InGaZnO<sub>4</sub> (amorphous, low density, 4.75 g/cm³), In atom (bonded to 5 O; 3.05 Å from the defect) at interstitial H (charge -1; as H on metal; nearest metals In at 1.8 Å, Ga at 3.0 Å, Ga at 3.0 Å, In at 3.0 Å and Zn at 3.1 Å) | LAK on r2SCAN geometries (remark: such values missed their lab check, which had only other elements; a learned potential made the glass; usually not the lowest form at this charge) | quadrupole coupling C_Q of ¹¹⁵In 297 MHz